With PET-MAD-S 1.6+D3(BJ) (machine-learned potential), we obtain for BiSb3S4F4 in #6 (remark: doubtful: the cell and its end members may not have kept one structure) a ΔH_mix relative to BiSF (Pnma) and SbSF (Pnma) of 4.384 meV/atom.